formula, symmetry, system, functional, result
CrFe3Al2, Cmmm, "(021) surface, ending in half a plane of Al over Fe", DFT-r2SCAN, on-site magnetic moment μ of the outermost Fe atoms 2.89 μ_B
brannerite-type CuV2O6 (111), "C2/m, No. 12", "O-terminated, with 2 O beneath", DFT-r2SCAN, on-site magnetic moment μ of the outermost Cu atoms 0.65 μ_B
NbCrP, Pnma, "(210) surface, ending in P over Nb", DFT-r2SCAN, on-site magnetic moment μ of the outermost Cr atoms 2.65 μ_B
Sc5Si2Te, I4/mcm, "(101) surface, ending in half a plane of Sc over Sc and Si", DFT-r2SCAN, on-site magnetic moment μ of the outermost Sc atoms 0.61 μ_B